Simulation summary

With a mean-field microkinetic model on optB88-vdW//rev-vdW-DF2 (worse than guessing on published processes), we obtain for two-step thermal ALD of Rh on Rh(111), with a RhH(CO)4 dose followed by a 1,3-cyclohexadiene dose (doses: 10 Pa for 2 s then 100 Pa for 10 s, with 5 s purges, chd: 1,3-cyclohexadiene) (remark: this model missed its lab check; the model has no sink for the precursor's carbon, so any that stays limits growth; unlimited, CVD-like growth from an endless supply of gas, with solid C favoured) a net Rh deposition per ALD cycle at 100 °C of 24 atoms/nm², a net Rh deposition per ALD cycle at 200 °C of 12000 atoms/nm², a net Rh deposition per ALD cycle at 300 °C of 150000 atoms/nm² and a net Rh deposition per ALD cycle at 400 °C of 140000 atoms/nm².